formula	case	functional	remark	net s spin on the atom (in its PAW sphere) [electrons]	net p spin on the atom (in its PAW sphere) [electrons]	net d spin on the atom (in its PAW sphere) [electrons]
a-InGaZnO$_{4}$ at a low density of 5.24 g/cm³	Zn atom (neighbours O at 1.87, 1.88 and 1.90 Å; nearest metal Ga at 2.83 Å; 2.78 Å from the defect) at an O vacancy holding one H (charge 0; as H on metal; the missing O was bonded to 2 Ga and 1 Zn; nearest metals Ga at 2.1 Å, Ga at 2.5 Å, Zn at 2.7 Å, Ga at 3.4 Å and In at 3.4 Å)	HSE06 on r2SCAN geometries	a learned potential made the glass; this form is never the stable one in HSE06	-0.001	-0.001	0.001